Simulation summary

NaBaAu₂Sb₂ in P3̄m1 by r2SCAN+rVV10 => net spin moment 0.00 μB/atom
CaN2 in I4/mmm by DFT-PBEsol => net spin moment 0.00 μB/atom
HfTe in P4/nmm by DFT-r2SCAN => net spin moment 0.00 μB/atom
WOSBr₆ in P1 by r2SCAN+rVV10 => net spin moment 0.00 μB/atom
BaCo₂Ta₈Se₈ in P4₂/m by DFT-PBEsol (remark: the magnetic order is undecided) => net spin moment 0.02 μB/atom
CaPtSi in Pnma by r2SCAN+rVV10 => net spin moment 0.00 μB/atom
Li2MgSi in P63mc by DFT (LDA) => net spin moment 0.00 μB/atom
Mg₂PdP in Fm3̄m by DFT-r2SCAN => net spin moment 0.00 μB/atom